According to r2SCAN+D3(BJ), beta-vanadium pentoxide (+1.2% uniaxial strain along [100]) has a strain-induced change in total energy of 0.832 meV per atom and an axial stress under uniaxial loading (tensile positive) of 1.912 GPa. According to Stillinger-Weber (force field), Cd4HgS4Te in Imm2 (+2% biaxial strain in the (001) plane, other dimensions held) has a strain-induced change in total energy of 8.276 meV per atom and an average in-plane normal stress (+ tensile, − compressive) of 2.400 GPa.